Simulation summary

r2SCAN meta-GGA predicts that Ni3La4Ca2N6 (I4mm, #107) has a Young's modulus of 133 GPa.
r2SCAN meta-GGA gives ReSi18N30H11 (P1, #1) a Young's modulus of 194 GPa.
r2SCAN meta-GGA predicts that B1 GdN has a Young's modulus of 276 GPa.
r2SCAN meta-GGA predicts that ZrSc2MgO6 (R3, #146) has a Young's modulus of 221 GPa.
r2SCAN+rVV10 predicts that Zr2Sc7S11 (P-1, #2) has a Young's modulus of 143 GPa.
r2SCAN meta-GGA predicts that InAuZn2O4 (R3m, #160) has a Young's modulus of 106 GPa.
r2SCAN meta-GGA predicts that Li22Cu4O13 (C2/m) has a Young's modulus of 146 GPa.